DFT results

| Crystal | Space group | Method | Remark | Highest zone-center phonon [cm⁻¹] |
|---|---|---|---|---|
| InGaF6 | R-3 | DFT-PBEsol | without LO-TO splitting | 610 |